Within r2SCAN+rVV10, Na2 Se3 U1 (C2/m, no. 12) is found to have a formation energy of -1.53 eV/atom.
Al1 La2 Pd4 Si3 (P-4m2, no. 115) was studied in DFT (r2SCAN), where its nearest neighbours (Pd–Si) equals 2.48 Å, its nearest neighbours (Pd–Al) equals 2.52 Å and its nearest neighbours (La–Pd) equals 3.26 Å.
Within r2SCAN+rVV10, K2LaNpTe4 (P2/m) is found to have an other spins edge below the valence band top of 0.95 eV and an other spins edge above the conduction band bottom of 0.24 eV.
Zn2SnSe4 (I-4) was studied in r2SCAN+rVV10, where its elastic constant (C11) equals 62.5 GPa, its elastic constant (C12) equals 37.4 GPa, its elastic constant (C13) equals 31.7 GPa, its elastic constant (C33) equals 62.0 GPa, its elastic constant (C44) equals 32.2 GPa and its elastic constant (C66) equals 38.7 GPa.